DFT results

Within r2SCAN+U, Ti₆Ba₂O₁₃ in #12 is found to have a percent change in lattice parameter a per 1% change in volume of 0.56, a per cent change in b-axis length for a unit-cell volume change of 1 per cent of 0.19 and a percent expansion of the c axis for 1% volume expansion of 0.28.